formula; case; functional; remark; harmonic vibrational wavenumber ν̃ [cm⁻¹]
a-SiO2 surface at a coverage of 4.1 OH/nm²; "band of the O-H stretch of hydrogen-bonded OH bonded to Si (the highest in wavenumber of 3 such; one mode per cell) at the reacting site before the step O-H* + (O)2Hf(NEtMe)2* → (O)3Hf(NEtMe)* + HNEtMe (earlier: Hf(NEtMe)4 binds at O-H and loses NEtMe as HNEtMe, then the grafted group loses NEtMe as HNEtMe to another O-H), 1.5 nm² cell"; rev-vdW-DF2; "such values missed their lab check in r2SCAN+rVV10; one small patch, and a learned potential made the glass"; 3480